{"formula": "SiO₂ (amorphous, OH surface density 4.1/nm²)", "case": "etch step (*O)3SiF + H2S(g) → (*O)2SiF(SH) + *OH (H2S breaking the Si-O back bond), Si site, starting coordination 1 F (1.58 Å) + 3 O (1.60, 1.61, 1.63 Å), rupture of the 1.63 Å bond, lateral cell area 1.45 nm²", "xc": "transition-state theory on r2SCAN+rVV10", "remark": "this method missed its lab check on barriers; one patch of a glass that a learned potential made; one site of one small amorphous model; the reference surface relaxed to a lower form; the surface is metastable, as it has a lower form", "log10 of the rate of crossing the barrier in s⁻¹ (from the gas at 1 Torr, per free site, 25 °C)": -23.2, "log10 of the rate of crossing the barrier in s⁻¹ (from the gas at 1 Torr, per free site, 250 °C)": -12.5, "log10 of the rate of crossing the barrier in s⁻¹ (from the gas at 1 Torr, per free site, 600 °C)": -6.6, "log10 of the rate constant of crossing the barrier in s⁻¹ (from the adsorbed state, 25 °C)": -19.5, "log10 of the rate constant of crossing the barrier in s⁻¹ (from the adsorbed state, 250 °C)": -6.2, "log10 of the rate constant of crossing the barrier in s⁻¹ (from the adsorbed state, 600 °C)": 0.9}
{"formula": "Cl/Si(001)-(2×1)", "case": "reaction SiH4(g) + Cl* → SiH3* + HCl(g) (exchange with a surface group; the two bonds swap partners) at a surface Si atom, 2.36 nm² surface cell", "xc": "transition-state theory on rev-vdW-DF2//r2SCAN+rVV10", "remark": "not checked against measurements; other bonds change too", "log10 of the rate of crossing the barrier in s⁻¹ (from the gas at 1 Torr, per free site, 400 °C)": -9.7, "log10 of the rate of crossing the barrier in s⁻¹ (from the gas at 1 Torr, per free site, 600 °C)": -6.7, "log10 of the rate of crossing the barrier in s⁻¹ (from the gas at 1 Torr, per free site, 800 °C)": -4.8, "log10 of the rate of crossing the barrier in s⁻¹ (from the gas at 1 Torr, per free site, 1000 °C)": -3.4}